First-principles data

[r²SCAN+SOC] (1 1 0) cubic BaSrPt surface (#216), 21.0 Å thick film (remark: doubtful): work function = 2.4 eV
[r2SCAN] cubic Rb2NbCl6 (#225), Bi atom occupying a Nb lattice site (Bi_{Nb}), on 1 of 4 sublattice sites: substitution energy = 1.4 eV
[HISS] Ni3Ge2 (R-3m), (0001) surface, 18.3 Å film (remark: doubtful: it includes the strain energy of another functional's geometry): surface energy = 1.5 J/m²
[PBEsol] orthorhombic HfZn2Ga2 (#63): density of states within about 0.2 eV of the Fermi level = 0.321 states/eV per atom, shear modulus (Hill average) = 70.71 GPa, Young's modulus (Hill average) = 175.0 GPa, Poisson's ratio (Hill average) = 0.237, longitudinal speed of sound in a polycrystal = 4.662 km/s, transverse speed of sound in a polycrystal = 2.736 km/s
[r2SCAN] L12 Ni3Ge (#221), Au atom occupying a Ni lattice site (Au_{Ni}), 4.17% Au doping: lattice constant a = 3.561 Å, mean distance from the doped site to its 12 nearest neighbours = 2.594 Å, change in volume per atom = 2.409 %
[r²SCAN+rVV10] SrPdAu4 (P-6m2), neutral Pd-on-Au antisite (8-fold site), 36-atom cell, from the pure elements: defect formation energy = -0.2 eV
[PBEsol] (1 1 0) orthorhombic Ti3GaO surface (#63), 11.8 Å thick film: density of states within about 0.2 eV of the Fermi level = 0.897 states/eV per atom
[PET-OMat-S (machine-learned potential)] (1 0 0) tetragonal LaRuGe surface (#129), 17.2 Å thick film: surface energy = 1.0 J/m²
[r²SCAN+SOC] hexagonal ScCu2Al3 (#191): density of states within about 0.4 eV of the Fermi level = 0.280 states/eV per atom
[PBEsol] (1 0 0) tetragonal In2BSb3 surface (#119), 6.4 Å thick film: density of states within about 0.2 eV of the Fermi level = 0.221 states/eV per atom
[LDA] monoclinic TaW3S5Se3 (#8): density of states within about 0.4 eV of the Fermi level = 0.277 states/eV per atom
[r²SCAN+D3(BJ)-ATM] (0 0 1) monoclinic Pt5PdCu6 surface (#10), 19.5 Å thick film: work function = 5.3 eV
[PBEsol] Sr2MnSi2O7 (P-421m), neutral O vacancy (site 1 of 3), 48-atom cell: calculated widest gap near the Fermi level = 1.884 eV, calculated gap between filled and empty levels = 1.884 eV
[HSE06] orthorhombic CsRbLi2Br4 (#38), Se atom occupying a Br lattice site (Se_{Br}) (site 2 of 3), on 1 of 16 sublattice sites: lattice constant a = 7.828 Å, lattice constant b = 4.451 Å, lattice constant c = 15.55 Å, mean distance from the doped site to its 2 nearest neighbours = 2.632 Å, change in volume per atom = 0.499 %
[PET-OMat-S (machine-learned potential)] triclinic Pt2Au19Cu14 (#1), two dopants in close proximity: interaction energy of the pair (negative for attraction) = -0.026 eV
[HISS] Ge2STe (P21/m), (010) surface, 10.0 Å film: calculated band gap = 1.4 eV
[LDA] hexagonal HfB2, Fe atom occupying a Hf lattice site (Fe_{Hf}), on 1 of 8 sublattice sites (remark: doubtful): substitution energy = 4.3 eV
[HSE06] CdGeP2 chalcopyrite, Se atom occupying a Ge lattice site (Se_{Ge}), on 1 of 8 sublattice sites: calculated widest gap near the Fermi level = 0.895 eV, calculated gap between filled and empty levels = 0.895 eV [experiment: undoped CdGeP2 (chalcopyrite, I-42d): band gap 1.8 eV (298 K)]
[r²SCAN+D3(BJ)] monoclinic Y6RhZn5 (#12): density of states within about 0.4 eV of the Fermi level = 0.610 states/eV per atom
[r2SCAN] (1 0 1) tetragonal Hf4SiP surface (#124), 8.1 Å thick film: density of states within about 0.2 eV of the Fermi level = 0.615 states/eV per atom
[r2SCAN] monoclinic Sr2GeO4 (#14), Pd atom occupying a Ge lattice site (Pd_{Ge}), on 1 of 4 sublattice sites (remark: doubtful: this method may have relaxed the cell to another structure than the given one): substitution energy = 6.7 eV
[PET-OMat-S (machine-learned potential)] willemite-II Si3N4, neutral H interstitial defect (H_{i}), nitrogen-rich, 28 atoms/cell: defect formation energy = 1.0 eV
[revTPSS] Ba2BiTaO6 (R-3), Pb substituting for Bi, 1 in 4 (remark: doubtful): net spin moment of the cell = 0.407 μB, largest spin moment on one atom = 0.097 μB
[PBEsol+DMFT] monoclinic MnGa2S2Se2 (#5), Zn atom occupying a Ga lattice site (Zn_{Ga}) (site 1 of 2), on 1 of 10 sublattice sites: largest lasting moment of a d shell in the paramagnet = 4.760 μB, largest instantaneous moment of a d shell = 4.786 μB
[HSE06] (1 0 0) tetragonal YZnRhGe2 surface (#119), 8.0 Å thick film: calculated band gap = 0.0 eV
[HSEsol] monoclinic Pb5SnTe6 (#10), Se atom occupying a Te lattice site (Se_{Te}) (site 2 of 4), on 1 of 12 sublattice sites (remark: doubtful: the cells may differ in a second way, such as a distortion that only some of them made, so their differences needn't come from the stated change): calculated widest gap near the Fermi level = 0.878 eV, calculated gap between filled and empty levels = 0.878 eV
[HSE06] (1 1 0) tetragonal MgTaNi2 surface (#123), 6.5 Å thick film (remark: doubtful: it includes the strain energy of another functional's geometry): surface energy = 1.8 J/m²
[PBEsol] Rb2H2Te (C2/c): bulk modulus = 13 GPa
[HSE06] monoclinic Cd2Zn2Te3S (#8): calculated band gap = 1.2 eV
[SCAN+rVV10] Cd2Pb3Sn3S8 (Pmm2) (remark: doubtful: it includes the strain energy of another functional's geometry): energy of mixing from Pb5Sn3S8 and Cd5Sn3S8 in the Pmm2 structure = 18.56 meV/atom
[LDA] (0 1 0) monoclinic Rb2HOBr surface (#11), 11.0 Å thick film: calculated band gap = 2.8 eV
[rev-vdW-DF2] hexagonal SrHSBr (#186): calculated band gap = 3.8 eV